Formula, System, Functional, Remark, Result
"TiSi2(001) (Strukturbericht C54, clean surface)", "C atom (in C3H9Si; bonded to 3 H and Si; one of 2 alike) of reacted SiMe3(OMe) (split into C3H9Si (on Si and Ti) and CH3O (on Ti)), adsorption density 0.64 nm⁻²", r2SCAN on r2SCAN+rVV10 geometries, "the thin slab distorts; the surface is metastable, as it has a lower form; other products may be lower", Bader atomic charge q(C) in the electronic ground state -0.74 e; Bader charge of C with the core hole (hole charge included) -1.40 e; gain in QTAIM electron population of the adsorbate due to the core hole (exaggerates the charge transfer) 0.57; spread of the C 1s initial-state shifts across like atoms (highest minus lowest) 0.16 eV
bare Ge(100) in the p(2×2) buckled-dimer reconstruction, "C atom (in CH3; bonded to 3 H, and to Ge of the surface) of the adsorbed product of the step AlMe3 → AlMe2* + Me*, adsorption density 0.78 nm⁻²", r2SCAN on r2SCAN+rVV10 geometries, the product may have lower forms, Bader atomic charge q(C) in the electronic ground state -0.30 e; Bader charge of C with the core hole (hole charge included) -1.22 e; gain in QTAIM electron population of the adsorbate due to the core hole (exaggerates the charge transfer) 0.44
β-Si3N4(0001) with 6.0 NH2 and 6.0 NH per nm², "C atom (in a molecule with no bond to the surface; bonded to 2 O and C) of intact adsorbed tBuCOOH, coverage 0.67 per nm²", r2SCAN on r2SCAN+rVV10 geometries, "less sure, as electrons probably drifted into a level that the hole pulls down", Bader charge of C with the core hole (hole charge included) 0.48 e; gain in QTAIM electron population of the adsorbate due to the core hole (exaggerates the charge transfer) 0.12
hydroxylated (-111) surface of monoclinic ZrO2 with 4.5 bridging OH groups per nm², "C atom (bonded to 3 H and N; one of 8 alike) of intact adsorbed Sn(NMe2)4, adsorption density 0.75 nm⁻²", r2SCAN on r2SCAN+rVV10 geometries, a bond of the surface opens, Bader atomic charge q(C) in the electronic ground state 0.30 e; Bader charge of C with the core hole (hole charge included) -0.81 e; gain in QTAIM electron population of the adsorbate due to the core hole (exaggerates the charge transfer) 0.13; spread of the C 1s initial-state shifts across like atoms (highest minus lowest) 0.59 eV
amorphous Al2O3 with 7.2 OH groups/nm², "C atom (in a molecule with no bond to the surface; bonded to 2 F and 2 C; one of 4 alike) of intact adsorbed octafluorocyclobutane, adsorption density 0.90 nm⁻²", r2SCAN on r2SCAN+rVV10 geometries, "one small patch, and a learned potential made the glass; the surface is metastable, as it has a lower form; a bond of the surface opens", Bader atomic charge q(C) in the electronic ground state 1.27 e; Bader charge of C with the core hole (hole charge included) 0.39 e; gain in QTAIM electron population of the adsorbate due to the core hole (exaggerates the charge transfer) 0.04; spread of the C 1s initial-state shifts across like atoms (highest minus lowest) 0.10 eV
clean TiN(100) surface, "C atom (in C4H10O3P; bonded to 2 H and 2 C; one of 2 alike) of reacted BuPO3H2 (split into C4H10O3P (on Ti) and H (on Ti)), adsorption density 0.56 nm⁻²", r2SCAN on r2SCAN+rVV10 geometries, "other products may be lower; the hole is probably overscreened in this small cell; a charge-transfer final state, so the main line may lie higher", Bader charge of C with the core hole (hole charge included) -1.11 e; gain in QTAIM electron population of the adsorbate due to the core hole (exaggerates the charge transfer) 0.47
"OH-terminated m-HfO2(-111) (terminal OH: 2.3 nm⁻², bridging OH: 2.3 nm⁻²)", "C atom (in C3NiO3; bonded to O and Ni; one of 2 alike) of the adsorbed product of the step Ni(CO)4 → Ni(CO)3* + CO, adsorption density 0.76 nm⁻²", r2SCAN on r2SCAN+rVV10 geometries, "the product may have lower forms; less sure, as electrons probably drifted into a level that the hole pulls down", Bader charge of C with the core hole (hole charge included) 0.47 e; gain in QTAIM electron population of the adsorbate due to the core hole (exaggerates the charge transfer) 0.21
bare Al(111), "C atom (bonded to 3 H and C; one of 2 alike) of intact adsorbed iPrOH, coverage 0.91 per nm²", r2SCAN on r2SCAN+rVV10 geometries, "the hole is probably overscreened in this small cell; a charge-transfer final state, so the main line may lie higher", Bader charge of C with the core hole (hole charge included) -1.13 e; gain in QTAIM electron population of the adsorbate due to the core hole (exaggerates the charge transfer) 0.49
Ir(111) (clean surface), "C atom (in C5O5W; bonded to O and W; one of 3 alike) of the adsorbed product of the step W(CO)6 → W(CO)5* + CO*, adsorption density 0.98 nm⁻²", r2SCAN on r2SCAN+rVV10 geometries, the product may have lower forms, Bader atomic charge q(C) in the electronic ground state 0.88 e; Bader charge of C with the core hole (hole charge included) 0.23 e; gain in QTAIM electron population of the adsorbate due to the core hole (exaggerates the charge transfer) 0.91; spread of the C 1s initial-state shifts across like atoms (highest minus lowest) 0.12 eV
"(0001)-oriented wurtzite-phase ZnO, surface-hydroxylated to 5.6 bridging OH groups/nm²", "C atom (bonded to 3 H and C; C-C 1.53 Å) of intact adsorbed acetylacetone (enol), adsorption density 0.92 nm⁻²", r2SCAN on r2SCAN+rVV10 geometries, "the slab has an unscreened polarization field; at best metastable, as a reacted form is lower; a bond of the surface opens", Bader atomic charge q(C) in the electronic ground state 0.04 e; Bader charge of C with the core hole (hole charge included) -1.08 e; gain in QTAIM electron population of the adsorbate due to the core hole (exaggerates the charge transfer) 0.23
"hydroxylated anatase TiO2(001), with 4.7 terminal OH per nm²", "C atom (in C11H18OTi; bonded to 3 C and Ti; one of 5 alike) of the adsorbed product of the step O-H* + O-Ti(C5Me5)(OMe)2* → (O)2Ti(C5Me5)(OMe)* + MeOH (earlier: Ti(C5Me5)(OMe)3 binds at O-H and loses OMe as MeOH), coverage 0.78 per nm²", r2SCAN on r2SCAN+rVV10 geometries, the real surface's full reconstruction is left out; the product may have lower forms, Bader atomic charge q(C) in the electronic ground state -0.14 e; Bader charge of C with the core hole (hole charge included) -1.22 e; gain in QTAIM electron population of the adsorbate due to the core hole (exaggerates the charge transfer) 0.19; spread of the C 1s initial-state shifts across like atoms (highest minus lowest) 0.08 eV
distorted cubic TaN(100) without adsorbates, "C atom (bonded to 3 H and In) of intact adsorbed InMe3, adsorption density 0.65 nm⁻²", r2SCAN on r2SCAN+rVV10 geometries, "the thin slab distorts; the surface is metastable, as it has a lower form; at best metastable, as a reacted form is lower", Bader atomic charge q(C) in the electronic ground state -0.40 e; Bader charge of C with the core hole (hole charge included) -1.25 e; gain in QTAIM electron population of the adsorbate due to the core hole (exaggerates the charge transfer) 0.48